## Hf₃PtS₈, neutral S-site vacancy (VS) (site 4 of 4) in a sheet, 36-atom supercell, referenced to the pure elements
hybrid DFT (HSE06) results
remark: doubtful: it includes the strain energy of another functional's geometry
formation energy: 1.76 eV

## CrPd₁₂Bi₃ (space group P4/mmm, No. 123), neutral Pd antisite on the Bi site (PdBi) (site 2 of 2), 32-atom supercell, referenced to the pure elements
DFT (r2SCAN) results
formation energy: 0.87 eV

## ZrMo2N3 (space group P63/mcm), neutral N vacancy, 36-atom cell, from the pure elements
WC results
remark: doubtful: it includes the strain energy of another functional's geometry
formation energy: 3.45 eV

## Ca3Ir4Ge4 (space group I-43m), neutral Ca vacancy, 33-atom cell, from the pure elements
DFT (r2SCAN) results
formation energy: 2.70 eV

## Ti₇Nb₃Ga₃Sb₃ (space group P6̄2m, No. 189), neutral Ti-site vacancy (VTi) (8-fold site), 32-atom supercell, referenced to the pure elements
PET-MAD-S 1.6 (machine-learned potential) results
formation energy: 1.59 eV

## In5GaP4Sb2 (space group C222), neutral In-on-P antisite, 24-atom cell, from the pure elements
mBEEF results
remark: doubtful: it includes the strain energy of another functional's geometry
formation energy: 1.96 eV

## CdHgS₂ (space group I4̄2d, No. 122), neutral S-site vacancy (VS), 32-atom supercell, referenced to the pure elements
r²SCAN+D3(BJ)+SOC results
remark: doubtful: it includes the strain energy of another functional's geometry
formation energy: 2.20 eV

## CdSe (space group R3m, No. 160), neutral Se-site vacancy (VSe) (site 1 of 3), supercell size: 24 atoms, chemical potential limit: Se-rich
MACE-MPA-0+D3(BJ) (machine-learned potential) results
formation energy: 2.63 eV

## CdZnO2 (space group I-42d), neutral O interstitial, 32-atom cell, from the pure elements
SCAN+rVV10 results
remark: doubtful: it includes the strain energy of another functional's geometry
formation energy: 1.40 eV

## Ba₃Ga₂ (space group P4/mbm, No. 127), neutral Kr at an interstitial site (Krᵢ), supercell size: 30 atoms, chemical potential limit: Ba-rich
hybrid DFT (HSE06) results
remark: doubtful: it includes the strain energy of another functional's geometry
formation energy: 1.70 eV

## Zr3Co8Ni (space group Cm), neutral Co vacancy (site 2 of 4), 36-atom cell, from the pure elements
BEEF-vdW results
remark: doubtful: it includes the strain energy of another functional's geometry
formation energy: 1.85 eV

## Nb₂TiSiC₄ (space group P3m1, No. 156), neutral C-site vacancy (VC) (next to 4 Nb), 32-atom supercell, referenced to the pure elements
DFT (r2SCAN) results
formation energy: 0.75 eV

## NpSi₃ (space group P4/mmm, No. 123), neutral Si-site vacancy (VSi) (site 1 of 2), supercell size: 32 atoms, chemical potential limit: Si-rich
DFT (r2SCAN) results
remark: doubtful: it includes the strain energy of another functional's geometry
formation energy: 0.50 eV

## V₂Fe₃Pt₃ (space group Pmmm, No. 47), neutral Pt antisite on the vanadium site (Pt_{V}), 32-atom supercell, referenced to the pure elements
PET-OMat-S (machine-learned potential) results
formation energy: 1.00 eV

## CaLaPd₅As₂ (space group P4/mmm, No. 123), neutral As self-interstitial (Asᵢ), 36-atom supercell, referenced to the pure elements
DFT (r2SCAN) results
formation energy: 1.79 eV

## TaNb₄Cu₄Si₄ (space group I4/m, No. 87), neutral Nb-site vacancy (VNb), 26-atom supercell, referenced to the pure elements
DFT (r2SCAN) results
formation energy: 3.74 eV